First-principles data

Task: estimate the LAK on r2SCAN geometries result for an O atom (bonded to 1 Ga and 3 Zn; 3.64 Å from the defect) at an O vacancy (charge 0; the missing O was bonded to 1 Ga and 2 Zn; nearest metals Zn at 1.7 Å, Ga at 1.9 Å, Zn at 2.5 Å, Zn at 3.3 Å and Ga at 3.8 Å) in InGaZnO4 in a low-density amorphous state at 5.53 g/cm³ (remark: such values missed their lab check; a learned potential made the glass; it may ionize in a larger cell).
Answer: ¹⁷O quadrupolar coupling constant C_Q 1.93 MHz